LiCrGe2O6 (P21/c) | DFT-PBE | bulk modulus: 96 GPa
MnP-type CrAs | optB86b-vdW | isotropic shear modulus: 74.0 GPa | isotropic Young's modulus: 176 GPa | ν (polycrystalline): 0.191 | elastic stiffness coefficient c11: 184 GPa | elastic stiffness coefficient c12: 68.5 GPa | elastic stiffness coefficient c13: 63.4 GPa
B1 YN | revPBE | formation energy from the elements: -1.56 eV atom⁻¹ [experiment: formation enthalpy = -301 kJ/mol, or -1.56 eV/atom (298 K)]
barite (BaSO4) | DFT-PBE | formation energy from the elements: -2.23 eV atom⁻¹ [experiment: formation enthalpy = -1473.2 kJ/mol (298 K)]